Simulation summary

- CsSc₂F₇ (P4/mmm): DFT-r2SCAN E_f -4.04 eV per atom
- LiBeP (F-43m): DFT-HSE06 E_f -0.58 eV per atom
- Ti₃B₅C (P6̄2m): DFT-PBE E_f -0.89 eV per atom
- Cs2P4O11 (C2): DFT-r2SCAN E_f -2.27 eV per atom
- La₂UO₆ (P3̄m1): DFT-r2SCAN E_f -3.68 eV per atom
- Eu(OH)I₂ (P2₁/m): DFT-r2SCAN E_f -1.66 eV per atom
- Na₂Ba₂Au₁₂Ga₃ (C2/m): DFT-r2SCAN E_f -0.41 eV per atom
- potassium hexabromostannate (P4/mnc): r2SCAN+rVV10 E_f -1.36 eV per atom; vs experimental value: K2SnBr6 (phase not stated): formation enthalpy -1218 kJ/mol, or -1.4026 eV/atom (298 K)
- LaGaN₂ (P2₁/c): DFT-PBE E_f -0.79 eV per atom
- KNa2Au3Se3 (P21/m): DFT-r2SCAN E_f -0.76 eV per atom
- Li3AuO3 (P42/mnm): DFT-r2SCAN E_f -1.50 eV per atom
- Li₂YScO₄ (P2₁/m): DFT-r2SCAN E_f -3.17 eV per atom
- CaFe₂PdO₆ (C2/c): DFT-r2SCAN E_f -1.66 eV per atom
- TiVP₂ (Pnnm): DFT-r2SCAN E_f -1.07 eV per atom
- CsV3O8 (P-3m1): DFT-r2SCAN E_f -2.48 eV per atom
- Ag₇O₈ (Pm3̄): DFT-r2SCAN E_f -0.08 eV per atom
- ordered Y₂Se₂.₅S₀.₅ (Pmc2₁): DFT-r2SCAN E_f -2.21 eV per atom
- CaAuAl₃ (I4mm): DFT-r2SCAN E_f -0.54 eV per atom
- Li3BO3 (Cc): DFT-r2SCAN E_f -2.38 eV per atom
- ScVF₆ (Imma): r2SCAN+U E_f -3.71 eV per atom
- LaIrSi (I41md): DFT-PBE E_f -0.93 eV per atom
- Sc₃Ni₂CuGa₃ (P6̄2m): DFT-r2SCAN E_f -0.63 eV per atom
- CeAsSe (P4/nmm): DFT-r2SCAN E_f -1.70 eV per atom
- KVO(SO₄)₂ (P2₁2₁2₁): DFT-r2SCAN E_f -1.86 eV per atom
- RbLaS₂ (R3̄m): HSEsol E_f -1.81 eV per atom
- Li₄Co₃O₇ (Cm): r2SCAN+U E_f -1.65 eV per atom
- wurtzite-stannite Cu₂MnGeS₄: r2SCAN+rVV10 E_f -0.59 eV per atom
- Li₅Ni₆Cu₉ (R3̄m): DFT-r2SCAN E_f 0.06 eV per atom
- Ag₂BaGeTe₄ (I222): r2SCAN+rVV10 E_f -0.59 eV per atom
- Al4O5F2 (Amm2): DFT-PBE E_f -3.03 eV per atom
- C (P6/mmm): r2SCAN+D3 E_f 0.01 eV per atom; vs experimental value: C (diamond, Fd-3m): formation enthalpy 1.9 kJ/mol
- CaRh₂As₂ (I4/mmm): DFT-r2SCAN E_f -0.84 eV per atom